Computed values

* gas-phase dissociative ionization e⁻ + Ta(CH2SiMe3)Cl4 → TaCl4⁺ + CH2SiMe3 + 2 e⁻: B2GP-PLYP-D3(BJ)//ωB97X-D3(BJ) (remark: not checked against measurements) 0 K thermochemical limit for the reaction 9.79 eV